Calculated properties

A Ga atom (bonded to 4 O at 1.83 to 1.95 Å) in amorphous-phase Ga2O3 (defect-free, quenched sample 5) was studied in LAK on r2SCAN geometries (remark: such values missed their lab check; a learned potential made the glass), where its quadrupole coupling C_Q of ⁷¹Ga equals 19.5 MHz.

Within PBEsol on HSE06 geometries, the (Hf_Al–N_O) defect complex in theta-alumina in C2/m (charge -1, spin 1/2, on the Al site with 6 O at a mean 1.93 Å and the O site with 4 Al at a mean 1.93 Å, about Cs symmetry, nucleus: O with 2 Al at 1.75 to 1.80 Å and 1 Hf at 2.04 Å, 2.04 Å from the atom with the most spin, mean of 2 alike) is found to have an isotropic ¹⁷O hyperfine coupling a of -36.0 MHz, an axial ¹⁷O hyperfine coupling b (A∥ = a + 2b) of -7.32 MHz, a quadrupole coupling eQVzz/h of ¹⁷O of -1.55 MHz and a net spin on the atom (in its Voronoi cell) of 0.071 electrons.

Within PBEsol on r2SCAN geometries, the Sc_Zr defect in ZrN (zirconium nitride) in Fm-3m (rich limits set by the pure elements or spontaneous vacancies, ignoring other compounds) (remark: not checked against measurements) is found to have a solution energy (Zr-rich, Sc from bulk Sc) of -0.97 eV and a solution energy (N-rich, Sc from bulk Sc) of -3.94 eV.

The band of the umbrella of CH3 bonded to C (one mode per cell) at the reacting site after the step N-H* + Ru(EtCp)(dmpd) → N-Ru(EtCp)* + Hdmpd (dmpd = 2,4-dimethylpentadienyl) on β-Si3N4(0001) with 6.0 NH2/nm² and 6.0 NH/nm² (1.5 nm² cell) was studied in rev-vdW-DF2 (remark: such values missed their lab check in r2SCAN+rVV10; the product may have lower forms), where its harmonic wavenumber equals 1352 cm-1.